Calculated properties

- BeO (beryllium oxide) [P63mc], wurtzite-type, sheared along [1-100] on (0001) with the remaining stresses relaxed to zero: HSE06 on r2SCAN geometries (remark: on a coarse k-mesh that may miss the band edges) energy gap Eg at the strain of maximum r2SCAN stress 8.33 eV
- vapor-phase ligand metathesis of SiCl2(CH2CH3)2 with Zn(C2H5)2 giving SiCl(CH2CH3)3 and Zn(C2H5)Cl: PBE0-D3(BJ)//ωB97X-D3(BJ) (remark: not checked against measurements) activation enthalpy at 298 K relative to the separated reactants on the singlet surface 106.9 kJ mol⁻¹
- the reaction NH2NH* → NH2* + NH* on Pt(111): harmonic transition-state theory on optB88-vdW//rev-vdW-DF2 (remark: the same calculation in rev-vdW-DF2 missed its lab check on barriers) log10 kf(200 °C) in s⁻¹ 5.6, log10 kf(300 °C) in s⁻¹ 7.2, log10 kf(400 °C) in s⁻¹ 8.3, log₁₀(k_−1/s⁻¹), reverse step, per site with θ = 1 for each reacting adsorbate, T = 300 °C -0.2
- interface-adjacent H interstitial in the Al2O3/Al0.25Ga0.75N(0001) heterostructure, 5.1 Å into a-Al2O3, interface 1 = Ga-face (0001) Al0.25Ga0.75N in contact with Al2O3, 1 O bonding in the +1 charge state, 2 Al bonding in the -1 charge state, Fermi energy at the Al0.25Ga0.75N VBM, H2 molecules as reference: HISS (remark: one site in one model; the H stays a proton, with its electrons on the stack's own atoms; not checked against measurements) ΔEf, charge state 0 2.31 eV
- Ge, H in an interstitial position next to In at a substitutional site (H_i–In_Ge), at the measured lattice, charge 0, atom: In with 1 H at 1.88 Å and 3 Ge at 2.52 to 2.55 Å, part of the defect: PBEsol ΔSCF on r2SCAN geometries (remark: such values missed their lab check, which had only other elements; one k-point can split like atoms by about 0.3 eV) In 3d core-level shift with respect to In_Ge in the -1 charge state 0.66 eV
- H3PO4-promoted aqueous-phase hydrolysis of the Si-Ge linkage in the Si(GeH3)3-GeH3 cluster representing SiGe, reactants plus 3 explicit H2O, etchant conc. 1 M, direct non-adduct route: PBE0-D3(BJ)/SMD//B3LYP-D4 (remark: this method missed its lab check; rough, as its top isn't a saddle; ωB97M-V's barriers for Ge and SiGe are far above those from measured etch rates) effective activation Gibbs energy at 25 °C (maximum rise above the lowest preceding minimum, reactants included) 147.7 kJ mol⁻¹, log10 of the Eyring rate constant per bond (s⁻¹) at 25 °C and 1 M etchant -13.1
- second transition state in the aqueous oxidation of the Si-Si bond of SiH(OH)2-SiH3 (a cluster model of silicon) by peracetic acid with HF, 3 further explicit waters, etchant at 1 mol/L, its parts already together, multistep oxidation; at this point: H transfer: B3LYP-D4/C-PCM interatomic distance r(Si-Si) for the bond to the departing group 2.362 angstrom, absolute value of the imaginary frequency 565 cm-1
- W [Pm-3n], vanadium diffusion via vacancies, substitutional on the W site, paired with V_W: RPBE on r2SCAN geometries (remark: the same calculation in r2SCAN missed its lab check on differences between solutes) diffusion activation energy at the equilibrium vacancy concentration 6.18 eV, activation energy of diffusion at a fixed vacancy concentration 2.71 eV